First-principles data

At the HSE06 on r2SCAN geometries level, an O atom (bonded to 1 In, 1 Ga and 1 Zn at 1.80 to 2.06 Å) in InGaZnO4 in a low-density amorphous state at 5.24 g/cm³ (defect-free, quenched sample 4) (remark: such values missed their lab check; a learned potential made the glass) shows a ¹⁷O C_Q of 5.25 MHz.